Computed values

When a substitutional Ge impurity at the O site (Ge$_{\mathrm{O}}$) (site 3 of 3) in thortveitite-type indium disilicate (on 1 of 28 sublattice sites) is calculated with HISS (remark: doubtful: the cell isn't fully relaxed), the calculated largest E$_g$ near the Fermi energy is 2.922 eV and the calculated energy gap between occupied and unoccupied states is 2.922 eV.
When a (100)-oriented InCu$_3$Au$_4$Sn$_4$ surface [No. 12] (13.2 Å thick) is calculated with r2SCAN meta-GGA, the electron work function is 4.51 eV.